Computed values

Q: What does PBE+D3(BJ) give for a Cu_i[0] center in wurtzite boron phosphide (P6_3mc) (36-atom supercell)?
A: The calculated largest gap near EF is 0.614 eV and the calculated energy gap between occupied and unoccupied states is 0.000 eV.
As measured, undoped BP (adamantine, F-43m) has a band gap of 2.0 eV (300 K).

Q: What does PBE give for a (0001) film of NbSi2 (about 13 Å thick)?
A: The work function Φ is 4.04 eV.

Q: What does PBE give for In3TiO6 (R3)?
A: The mean atomic volume is 12.7 Å3/atom.

Task: estimate the PBEsol result for a Mg_Zn[0] center (site 2 of 2) in Zn4CdMgO6 (P2/m) (24 atoms per supercell, pure elements as reference).
Answer: formation energy E_f -2.92 eV

Q: What does PBE give for a Ga_Sn center in CdSnPBi (R3m) (sublattice concentration 1/7)?
A: The lattice parameter a is 4.446 Å, the c-axis lattice parameter is 22.38 Å, the average distance from the dopant atom to the nearest neighboring atom is 2.324 Å and the relative change in volume per atom is -1.743 %.

Q: What does PET-OMAD-S+D3(BJ) (machine-learned potential) give for a neutral Sb-on-Te antisite (site 2 of 5) in BiSb3SeTe5 (Cm) (30-atom cell, from the pure elements)?
A: The formation energy E_f is 0.42 eV.

Task: estimate the r2SCAN+rVV10 result for a sheet of SnZrTe4 (P2/m) (2 layers thick).
Answer: near-Fermi-level density of states (DOS, window half-width ≈ 0.2 eV) 0.275 states/eV per atom

Q: What does LDA give for Si3Ge3N8 (Pm)?
A: The calculated electronic band gap is 3.32 eV.

Task: estimate the PBE result for the (001) surface of LuNaO2 (I4_1/amd) (10.1 Å thick film).
Answer: ionisation energy 4.34 eV

Task: estimate the PBEsol result for Hg2CdSe3 (P3m1).
Answer: lattice parameter a 4.336 Å and c-axis lattice parameter 10.60 Å

Task: estimate the r2SCAN+D3(BJ)-ATM result for a sheet of W2NbS3Se3 (Cm) (2 layers thick) (remark: doubtful).
Answer: work function Φ 5.68 eV

Task: estimate the LDA result for ordered Si0.75Ge0.25O2 (P3m1) (remark: doubtful: it includes the strain energy of another functional's geometry).
Answer: enthalpy of formation -2.76 eV per atom